Computed values

Within r2SCAN, tetragonal Ir4Sb3Sr2Zn [P-4m2, tetragonal] is found to have a number of electrons in occupied 5d states per Ir atom of 8.4, an iridium 5d band centre (filled states only, Fermi level at zero) of -2.73 eV, a number of electrons in occupied 3d states per Zn atom of 10, a zinc 3d band centre (filled states only, Fermi level at zero) of -7.24 eV, a number of electrons in occupied 5s states per Sb atom of 1.6 and an antimony 5s band centre (filled states only, Fermi level at zero) of -10.50 eV.

Within r2SCAN, monoclinic CaCuSi2 [P21/m, monoclinic] is found to have a volume-specific absorption cross-section σ_abs/V of a small sphere in H₂O (400–700 nm) of 12 μm²/μm³ and a volume-specific absorption cross-section σ_abs/V of a small sphere in H₂O (700–1350 nm) of 6.8 μm²/μm³.

monoclinic CuC2N8·H2O [C2/c, monoclinic] was studied in r2SCAN, where its 46 component of the elastic stiffness tensor in Voigt notation equals -10.9 GPa.

tetragonal Al2CuNaSe4 [I-42m, tetragonal] was studied in r2SCAN shifted to the HSE06 gap, where its static refractive index n(0) equals 2.29, its high-frequency relative permittivity equals 5.27, its refractive index at 589 nm equals 2.45, its long-wavelength birefringence equals 0.062, its birefringence Δn at 589 nm equals 0.058 and its threshold energy for direct absorption of 1 per micrometer equals 2.31 eV.

cubic CdDyNi4 [F-43m, cubic] was studied in r2SCAN, where its reflectivity for light of wavelength 450 nm equals 45 %, its reflectivity for light of wavelength 550 nm equals 61 %, its reflectivity for light of wavelength 633 nm equals 67 % and its reflectivity for light of wavelength 650 nm equals 67 %.

Y3Rh7As4 [C2/m] was studied in r2SCAN, where its incompressibility equals 163 GPa.

Within r2SCAN, Cu2HfTe2S [C2/m] is found to have an average atomic basin volume of copper from Bader analysis of 14.4 Å3, an average atomic basin volume of hafnium from Bader analysis of 14.2 Å3, an average atomic basin volume of tellurium from Bader analysis of 36.3 Å3 and an average atomic basin volume of sulfur from Bader analysis of 26.9 Å3.

monoclinic Ca3Pd4Sb2 [C2/m, monoclinic] was studied in HSE06, where its computed E_g equals 0.0 eV.

orthorhombic BiMn2Se4 [Cmcm, orthorhombic] was studied in HSE06, where its computed E_g (one spin channel) equals 1.66 eV.

orthorhombic Ca3Co2Ge7 [Cmmm, orthorhombic] was studied in r2SCAN, where its electric field gradient V_zz at Co equals 2.39 ×10²¹ V/m², its η of the EFG at Co equals 0.45, its unsigned quadrupole coupling constant (QCC) of Co equals 24.2 MHz and its highest zero-field quadrupole resonance frequency of the Co nuclei equals 5.08 MHz.

rhombohedral barium hexafluorosilicate (BaSiF6) [R-3m, rhombohedral] was studied in r2SCAN, where its bulk modulus divided by modulus of rigidity equals 2.17, its longitudinal wave speed c_L equals 4.76 km s⁻¹, its speed of sound (transverse waves) equals 2.54 km s⁻¹, its v_m equals 2.84 km s⁻¹, its Debye temperature θ_D equals 359 K and its theoretical minimum κ_L equals 0.99 W/(m·K).

Within r2SCAN, monoclinic BaMgO7Si2Sr [P21, monoclinic] is found to have an effective mass of holes in the a direction of 2.5 m_e, an effective mass of holes in the b direction of 23 m_e and an effective hole mass along the crystallographic c axis of 33 m_e.

trigonal In2Ni2Sc [P-3m1, trigonal] was studied in r2SCAN, where its ε_1 at 633 nm equals 5.0 and its absorptive part ε_2 of the complex permittivity for 633 nm light equals 18.

monoclinic silver thiocyanate was studied in r2SCAN, where its electron effective mass m* equals 1.30 m_e.

monoclinic La3Sn4Zn4 [C2/m, monoclinic] was studied in r2SCAN, where its computed energy gap including spin-orbit interaction equals 0.00 eV.

Within r2SCAN, Ag6MgS4 [P42/nmc] is found to have a mean Bader charge on silver atoms of 0.37 e, a mean Bader charge on magnesium atoms of 1.68 e and a mean Bader charge on sulfur atoms of -0.97 e.